Computed values

## NiCo5S8 (I-4m2, no. 119)
r2SCAN+rVV10 results
density of states within about 0.4 eV of the Fermi energy: 0.581 states/eV per atom

## (100)-oriented Cu2Ag7 surface (C2/m, no. 12), 8.6 Å thin film
PBEsol results
surface energy per unit area: 1.38 J m-2

## (100)-oriented Zn2BaSb2 surface (P4/nmm, no. 129), 7.6 Å thin film
r²SCAN results
mean nearest-neighbor separation: 2.889 Å
film thickness t from the outermost nuclear positions: 5.210 Å
minimum distance between any two atoms: 2.685 Å

## SnWO5 (C2), Al substituting for Sn, 1 in 4
GAM results
remark: doubtful: it includes the strain energy of another functional's geometry
substitution energy E_sub: -0.27 eV

## Ni7Pt2Ca3 (R-3m, no. 166), neutral Ni-site vacancy (VNi) (7-fold site), 36-atom supercell
r²SCAN results
density of states within about 0.4 eV of the Fermi energy: 0.798 states/eV per atom
spin polarization near EF: -41.41 %
net spin magnetisation per cell: 8.303 μ_B
maximum site-projected spin moment: 0.491 μ_B

## trirutile nickel tantalate, Ta-site Ag (AgTa), sublattice concentration 1/8
r²SCAN results
unit cell dimension a: 4.714 Å
lattice constant c: 9.073 Å
average distance from the impurity site to the 6 nearest atoms: 2.080 Å
relative change in mean atomic volume: -0.708 %

## PtAl2In6O8 (Fm-3m, no. 225)
PBEsol results
effective mass of electrons: 0.16 m₀

## Sb2Se2Te (R-3m, no. 166), Sb-site Ag (AgSb), sublattice concentration 1/14
rVV10 results
unit cell dimension a: 4.197 Å
lattice constant c: 29.14 Å
average distance from the impurity site to the 6 nearest atoms: 2.986 Å
relative change in mean atomic volume: -2.166 %

## TiPt2SSe5 (P3m1), neutral Se vacancy (site 2 of 5), 36-atom cell
GFN1-xTB (tight binding) results
remark: doubtful: it relaxed to a cell whose proportions differ from the given one's by over 8%
density of states within about 0.4 eV of the Fermi energy: 0.983 states/eV per atom

## ZnCuNiZr (F-43m, no. 216), Ni-site Mn (MnNi), sublattice concentration 1/8
PBEsol results
density of states within about 0.4 eV of the Fermi energy: 0.746 states/eV per atom
spin polarization near EF: -6.38 %
net spin magnetisation per cell: 2.082 μ_B
maximum site-projected spin moment: 2.312 μ_B

## B2 IrAl (Pm-3m), Rh substituting for Ir, 1 in 16
PET-OMat-S (machine-learned potential) results
substitution energy E_sub: -0.27 eV

## Sc3PdAg2 (P4/mmm), neutral Pd vacancy, 24-atom cell
r²SCAN results
mean radial displacement of the defect's first coordination shell (positive outward): -0.025 Å
maximum displacement of a host atom from its unrelaxed position: 0.026 Å

## Sn4PtIrCa2 (Amm2, no. 38)
r²SCAN results
V/N: 22.6 Å^3/atom

## LaIr2Al2 (P4/nmm), (100) surface, 10.7 Å film
HSE06 results
computed electronic band gap: 0.00 eV

## NiLaSi2, (11-20) thin film, ~8 Å thick, indexed on the ordered crystal's axes, outermost La replaced by Ce
PBEsol results
mean nearest-neighbor separation: 2.474 Å
height difference Δz between the highest and lowest atoms: 5.899 Å
separation between a replacement atom and the closest atom in the rest of the thin film: 2.963 Å

## Ga4Au3CuSc4 (Pm, no. 6)
LDA results
density of states within about 0.4 eV of the Fermi energy: 0.577 states/eV per atom

## Y5Ge3 (Fmmm, no. 69), Ge-site In (InGe) (9-fold site), sublattice concentration 1/12
PBEsol results
density of states within about 0.4 eV of the Fermi energy: 1.034 states/eV per atom

## BiLaO2I2 (P4mm, no. 99)
sX-LDA results
computed electronic band gap: 2.08 eV

## Y6Ge2Se3S (P-1, no. 2), neutral Y-site vacancy (VY) (next to 1 Ge, 2 S and 3 Se), vs. pure elements, 36 atoms/cell
vdW-DF-C09 results
remark: doubtful: it includes the strain energy of another functional's geometry
defect formation energy: 2.69 eV

## CuSr2Ge2, (010) thin film, ~9 Å thick, indexed on the ordered crystal's axes, outermost Sr replaced by Ba
r²SCAN results
work function: 2.63 eV

## Co3Si (P6_3/mmc, no. 194), Co-site Mo (MoCo), sublattice concentration 1/18
r2SCAN+rVV10 results
substitution energy E_sub: 0.44 eV

## (001)-oriented BiNbZr3 surface (C2/m, no. 12), 11.0 Å thin film
HSEsol results
density of states within about 0.2 eV of the Fermi energy: 1.044 states/eV per atom

## A15 PdV3, Pd-site Cd (Cd_Pd), sublattice concentration 1/8
PET-OMat-S (machine-learned potential) results
substitution energy E_sub: 1.77 eV

## beryllium diphosphide (C2/c, no. 15), P-site Te (TeP) (site 1 of 5), sublattice concentration 1/16
AM05 results
remark: doubtful: it includes the strain energy of another functional's geometry
substitution energy E_sub: 1.59 eV

## Mg2SeI2 (P-3m1), sheet, 2 layers
optB86b-vdW results
cleaving energy: 0.27 J m-2

## Zn4Cd2S3Se3 (P3m1, no. 156), S-site P (PS) (site 1 of 3), sublattice concentration 1/12
r2SCAN+rVV10 results
remark: doubtful: the moment doesn't fit the electron count, so bands are partly filled on this k-mesh
net spin magnetisation per cell: 0.553 μ_B
maximum site-projected spin moment: 0.046 μ_B

## AgNCO (P2_1/m, no. 11), Ag-site Te (TeAg), sublattice concentration 1/8
r2SCAN+D3(BJ)-ATM results
computed maximum gap around the Fermi energy: 2.084 eV
computed energy of the lowest unoccupied state relative to the highest occupied state: 0.198 eV

## PtNb4Ta5 (P4/mmm, no. 123)
PET-OMat-S (machine-learned potential) results
V/N: 18.0 Å^3/atom

## (100)-oriented AgMg2BaSi surface (I4mm, no. 107), 9.1 Å thin film
rev-vdW-DF2 results
work function: 3.28 eV

## IrBaP (P2_13, no. 198), neutral Ir-site vacancy (VIr), 48-atom supercell
PBEsol results
density of states within about 0.4 eV of the Fermi energy: 0.323 states/eV per atom

## GaHf2C (P6_3/mmc, no. 194), Ga-site In (InGa), sublattice concentration 1/8
N12 results
density of states within about 0.4 eV of the Fermi energy: 0.314 states/eV per atom

## (110)-oriented CuSr2 surface (I4/mmm, no. 139), 8.0 Å thin film
HSE06 results
density of states within about 0.2 eV of the Fermi energy: 0.795 states/eV per atom